Formula	Symmetry	System	Functional	Result
HfSc₃Ge₄Sb₄	I4mm, No. 107	-	GGA-PBEsol	volume 20.7 Å³/atom
manganese disulphide	P6₃mc, No. 186	free-standing 2D crystal, 2L	rev-vdW-DF2	cleavage energy 0.36 J/m2
ZrTa2MoGe2	Fmm2	-	GGA-PBEsol	density of states within about 0.4 eV of the Fermi level 0.707 states/eV per atom
Li-Mo-Os-Al compound LiMoOsAl	F-43m, No. 216	neutral Mo-on-Os antisite defect, 32 atoms per supercell	GGA-PBEsol	density of states within about 0.4 eV of the Fermi level 0.376 states/eV per atom
Sn₂Pt₃S₃Se₇	P3m1, No. 156	neutral Pt monovacancy (site 1 of 3), 45 atoms per supercell	r2SCAN meta-GGA	density of states within about 0.4 eV of the Fermi level 0.258 states/eV per atom
Cd₄S₃Te	R3m, No. 160	(11-20) face, film 4.2 angstroms in thickness	r2SCAN meta-GGA	electron affinity 3.57 eV
Sr3InO	Pm-3m	-	GGA-PBEsol	volume 27.3 Å³/atom
Fe₆Ga₄Si₃Ge₅	Amm2, No. 38	-	r2SCAN meta-GGA	density of states within about 0.4 eV of the Fermi level 0.386 states/eV per atom; energy of mixing from Fe3Ga2Si4 and Fe3Ga2Ge4 in the Cmcm structure 33.78 meV/atom